1. ordered ZnSe₀.₂₅Te₀.₇₅ in P-43m, neutral Znᵢ center, vs. pure elements, 32 atoms/cell: GGA-PBEsol formation energy 2.12 eV
2. Ti3Se4 in P63/m, Hf substituting for Ti, 1 in 12: r2SCAN+SOC (remark: doubtful: the average over energy may be far from the value at the Fermi level itself, and can even change the other way) density of states N(E) averaged over approximately EF ± 0.4 eV 0.588 states/eV per atom
3. AsP, Ge_As center in a sheet, 1-in-24 replacement: HSE work function φ 5.33 eV
4. Ga6N4PAs in P3m1, Fe substituting for Ga (site 5 of 6), 1 in 18: MACE-MPA-0 (machine-learned potential) substitutional energy 1.73 eV
5. Y₂CoNi₃As₄ in C222, Sn_As center (site 3 of 3), 1-in-12 replacement: r²SCAN a 5.861 angstrom, unit-cell parameter b 5.865 angstrom, length of lattice vector c 9.430 angstrom, average nearest-neighbor distance at the 5-coordinate dopant site 2.540 angstrom, volumetric strain based on volume per atom 1.900 %
6. PdAuBi₄ in P2₁/c: GGA-PBEsol softest optical mode frequency at q = 0 (negative if unstable) 22.04 cm^-1
7. Ni3Ag3Sn2 in R-3m, (11-20) surface, 8.7 Å film: GGA-PBEsol density of states N(E) averaged over approximately EF ± 0.2 eV 0.550 states/eV per atom
8. AlB2-type YSi₂: MS-PBEl density of states N(E) averaged over approximately EF ± 0.2 eV 0.589 states/eV per atom, average electron speed at the Fermi level 7.003 10⁵ m/s
9. LaPdGe₂Si, film, in (100) orientation,, ~11 Å thick, indexed on the ordered crystal's axes, outermost La replaced by Pr: GGA-PBEsol largest atomic spin magnetic moment 2.184 μ_B
10. Ge in P4₃2₁2, Re_Ge center (site 1 of 2), 1-in-48 replacement: LDA (remark: doubtful: it includes the strain energy of another functional's geometry) substitutional energy 3.40 eV
11. Ga2Al2BN5 in Imm2, Si substituting for N (site 1 of 5), 10% Si: SCAN+rVV10 (remark: doubtful) M_tot per cell 1.033 μ_B, largest atomic spin magnetic moment 0.352 μ_B
12. ordered Ta₀.₅Nb₀.₅C in R-3m, neutral Ta_Nb center, 32 atoms/cell: optB88-vdW density of states N(E) averaged over approximately EF ± 0.4 eV 0.343 states/eV per atom
13. CoNbGe₂(101) surface in P4/nmm, 13.5 Å thick film: r²SCAN specific surface energy 1.81 J/m2
14. RbBS₂, film, in (11-20) orientation,, ≈8-Å-thick layer: HSE electron affinity 0.94 eV
15. ordered Ge₀.₅Si₀.₅C(100) surface in Ama2, 7.9 Å thick film: r2SCAN+SOC electron affinity 4.71 eV
16. HfPd₂Au(110) surface in P4/mmm, 7.3 Å thick film: BLYP work function φ 4.25 eV
17. ScIn₂AlN₄ in R3m, Ge_Al center, 1-in-4 replacement: BEEF-vdW (remark: doubtful: it includes the strain energy of another functional's geometry) substitutional energy 3.63 eV
18. LuPd₂Si₂ in I4/mmm: HISS density of states N(E) averaged over approximately EF ± 0.4 eV 0.363 states/eV per atom
19. PdNi₂(10-10) surface in P-3m1, 9.0 Å thick film: r²SCAN work function φ 4.65 eV
20. CdHg3ZnS5 in Cm, neutral H interstitial, 30-atom cell: GGA-PBEsol calculated HOMO-LUMO gap 0.000 eV
21. In₃Al₄As₇ in Cm: r2SCAN+D4 calculated width of the largest electronic gap close to EF 1.183 eV, calculated HOMO-LUMO gap 1.183 eV
22. Ir2Co5 in R-3m, (11-20) surface, 3.9 Å film: GGA-PBEsol specific surface energy 2.92 J/m2
23. ScZr₄N₅, film, in (110) orientation,, approx. thickness: 10 Å, orientation: {210} (parent cubic basis), substitution: O for outermost N: HSE density of states N(E) averaged over approximately EF ± 0.2 eV 0.339 states/eV per atom
24. Hf₂AgPdCu₂ in I4/mmm: MACE-MPA-0 (machine-learned potential) polycrystalline transverse sound velocity 2.097 km/s, θD^el 274.2 K
25. AuAg₄In(11-20) surface in P3m1, 4.4 Å thick film: HSEsol (remark: doubtful: it includes the strain energy of another functional's geometry) specific surface energy 0.96 J/m2
26. KGeH₃ in Pmn2₁: HSE calculated width of the largest electronic gap close to EF 3.361 eV, calculated HOMO-LUMO gap 3.361 eV
27. Mg₄Pt₂PdAu in R-3m, neutral V_Mg center (14-fold site), vs. pure elements, 32 atoms/cell: r²SCAN (remark: doubtful) formation energy 2.68 eV
28. Y6NiIn2 in P-62m, neutral Y interstitial, 27-atom cell: vdW-DF3-opt1 density of states N(E) averaged over approximately EF ± 0.4 eV 1.231 states/eV per atom
29. TaCoAl₂ in P4/mmm, neutral Al_Co center, 32 atoms/cell: r2SCAN+SOC density of states N(E) averaged over approximately EF ± 0.4 eV 0.356 states/eV per atom, M_tot per cell 3.52 μ_B, largest atomic spin magnetic moment 0.823 μ_B, maximum absolute local orbital moment 0.023 μ_B
30. Ti₄C₃Ge MAX phase, Hf_Ti center (6-fold site), dopant: Hf, 12.5%: HSE density of states N(E) averaged over approximately EF ± 0.4 eV 0.229 states/eV per atom
31. TiMoMn₄ in F-43m, Cd_Mn center, 1-in-16 replacement: HSE density of states N(E) averaged over approximately EF ± 0.4 eV 0.812 states/eV per atom
32. ScHfRhCo in F-43m, (110) surface, 11.2 Å film: HISS net magnetic moment μ 0.14 Bohr magnetons per atom